We ran r2SCAN on Ga₅AlP₄Sb₂ [Pmm2, orthorhombic] (-1.5% biaxial strain in the (001) plane) and found that its computed bandgap energy is 0.65 eV. We ran HSE06 on Sc₂InS [C2/m, monoclinic] and found that its DOS within ~0.4 eV of EF is 0.380 states/eV per atom. When Ge2Sn3S4Se6 [P3m1] is calculated with PET-OMat-S+D3(BJ) (machine-learned potential), the bulk modulus is 35 GPa. When La₂GeMoO₈ [I4̄, tetragonal] (+0.8% biaxial strain in the (001) plane) is calculated with r2SCAN, the elastic strain energy is 1.241 meV atom⁻¹ and the half-trace of the in-plane stress tensor (compression negative) is 1.805 GPa. We ran PBEsol on In₅As₄Sb [R3m, rhombohedral] (-0.75% uniaxial strain along [11-20]) (remark: without LO-TO splitting) and found that its highest phonon wavenumber at q = 0 (without LO–TO splitting) is 217 cm-1. We ran r2SCAN on Ga4AlAs2N3 [P1] (remark: doubtful) and found that its ε(0) is 13.1. When CaZnAg₄ [F4̄3m, cubic] is calculated with r2SCAN-L, the E_f is -0.09 eV per atom. When Cu2HgPbS4 [I-42m] (+2% biaxial strain in the (001) plane) is calculated with HSE06, the elastic strain energy is 3.478 meV atom⁻¹ and the half-trace of the in-plane stress tensor (compression negative) is 1.271 GPa.